Computed values

scalar-relativistic LDA run on H + Pb system (two neutral atoms in free space), energies in the center-of-mass system, classical scattering by the repulsive branch of the lowest state identified (remark: not checked against measurements) finished: transport cross section at 100 eV = 1.29 Å², transport cross section at 300 eV = 0.634 Å², transport cross section at 1000 eV = 0.246 Å², transport cross section at 3000 eV = 0.0897 Å²
scalar-relativistic CCSD(T) run on F + Kr system (two neutral atoms in free space), energies in the center-of-mass system, classical scattering by the repulsive branch of the lowest state identified (remark: not checked against measurements) finished: transport cross section at 100 eV = 2.71 Å², transport cross section at 300 eV = 1.64 Å², transport cross section at 1000 eV = 0.794 Å², transport cross section at 3000 eV = 0.356 Å²
scalar-relativistic r2SCAN run on Al + Ir system (two neutral atoms in free space), energies in the center-of-mass system, classical scattering by the repulsive branch of the lowest state identified (remark: not checked against measurements) finished: transport cross section at 100 eV = 3.83 Å², transport cross section at 300 eV = 2.38 Å², transport cross section at 1000 eV = 1.24 Å², transport cross section at 3000 eV = 0.629 Å²
scalar-relativistic LDA run on Mo + I system (two neutral atoms in free space), energies in the center-of-mass system, classical scattering by the repulsive branch of the lowest state identified (remark: not checked against measurements) finished: transport cross section at 100 eV = 5.57 Å², transport cross section at 300 eV = 3.52 Å², transport cross section at 1000 eV = 1.92 Å², transport cross section at 3000 eV = 1.04 Å²
scalar-relativistic LDA run on F + Nb system (two neutral atoms in free space), energies in the center-of-mass system, classical scattering by the repulsive branch of the lowest state identified (remark: not checked against measurements) finished: transport cross section at 100 eV = 2.65 Å², transport cross section at 300 eV = 1.64 Å², transport cross section at 1000 eV = 0.841 Å², transport cross section at 3000 eV = 0.382 Å²
scalar-relativistic PBE0 run on Al + Co system (two neutral atoms in free space), energies in the center-of-mass system, classical scattering by the repulsive branch of the lowest state identified (remark: not checked against measurements) finished: transport cross section at 100 eV = 2.82 Å², transport cross section at 300 eV = 1.69 Å², transport cross section at 1000 eV = 0.810 Å², transport cross section at 3000 eV = 0.371 Å²
scalar-relativistic MP2 run on an isolated pair of neutral Tc and Cs atoms, lowest electronic state found, classical scattering by the repulsive part of the potential, by centre-of-mass energy (remark: not checked against measurements) finished: transport cross section at 100 eV = 5.51 Å², transport cross section at 300 eV = 3.56 Å², transport cross section at 1000 eV = 1.97 Å², transport cross section at 3000 eV = 1.07 Å²
scalar-relativistic MP2 run on Ni + Rh system (two neutral atoms in free space), energies in the center-of-mass system, classical scattering by the repulsive branch of the lowest state identified (remark: not checked against measurements; less sure, as one determinant describes the pair poorly; far from CCSD(T), as second order isn't enough) finished: transport cross section at 100 eV = 3.80 Å², transport cross section at 300 eV = 2.45 Å², transport cross section at 1000 eV = 1.39 Å², transport cross section at 3000 eV = 0.761 Å²
scalar-relativistic ωB97M-V run on an isolated pair of neutral C and Ni atoms, lowest electronic state found, classical scattering by the repulsive part of the potential, by centre-of-mass energy (remark: not checked against measurements) finished: transport cross section at 100 eV = 1.78 Å², transport cross section at 300 eV = 1.06 Å², transport cross section at 1000 eV = 0.507 Å², transport cross section at 3000 eV = 0.209 Å²
scalar-relativistic MP2 run on Al + Bi system (two neutral atoms in free space), energies in the center-of-mass system, classical scattering by the repulsive branch of the lowest state identified (remark: not checked against measurements) finished: transport cross section at 100 eV = 4.24 Å², transport cross section at 300 eV = 2.60 Å², transport cross section at 1000 eV = 1.37 Å²
scalar-relativistic MP2 run on Si + Ba system (two neutral atoms in free space), energies in the center-of-mass system, classical scattering by the repulsive branch of the lowest state identified (remark: not checked against measurements) finished: transport cross section at 100 eV = 4.70 Å², transport cross section at 300 eV = 2.67 Å²
scalar-relativistic ωB97M-V run on Kr + Zr system (two neutral atoms in free space), energies in the center-of-mass system, classical scattering by the repulsive branch of the lowest state identified (remark: not checked against measurements) finished: transport cross section at 100 eV = 5.08 Å², transport cross section at 300 eV = 3.06 Å², transport cross section at 1000 eV = 1.58 Å², transport cross section at 3000 eV = 0.827 Å²
scalar-relativistic CCSD(T) run on Ar–Ar pair (neutral atoms, isolated), energies in the center-of-mass system, classical scattering by the repulsive branch of the lowest state identified (remark: the same calculation in r2SCAN missed its lab check on noble gases' repulsion below 80 eV; less sure, as one determinant describes the pair poorly) finished: transport cross section at 100 eV = 3.75 Å², transport cross section at 300 eV = 2.06 Å², transport cross section at 1000 eV = 0.895 Å², transport cross section at 3000 eV = 0.384 Å²
scalar-relativistic Hartree-Fock run on Se + Bi system (two neutral atoms in free space), energies in the center-of-mass system, classical scattering by the repulsive branch of the lowest state identified (remark: not checked against measurements) finished: transport cross section at 100 eV = 5.39 Å², transport cross section at 300 eV = 3.43 Å², transport cross section at 1000 eV = 1.95 Å², transport cross section at 3000 eV = 1.06 Å²
scalar-relativistic CCSD(T) run on Si + W system (two neutral atoms in free space), energies in the center-of-mass system, classical scattering by the repulsive branch of the lowest state identified (remark: not checked against measurements; a point of its curve is missing; less sure, as one determinant describes the pair poorly) finished: transport cross section at 100 eV = 3.94 Å², transport cross section at 300 eV = 2.42 Å²
scalar-relativistic MP2 run on an isolated pair of neutral Ne and Zr atoms, lowest electronic state found, classical scattering by the repulsive part of the potential, by centre-of-mass energy (remark: not checked against measurements; less sure, as one determinant describes the pair poorly) finished: transport cross section at 100 eV = 3.09 Å², transport cross section at 300 eV = 1.77 Å², transport cross section at 1000 eV = 0.896 Å², transport cross section at 3000 eV = 0.407 Å²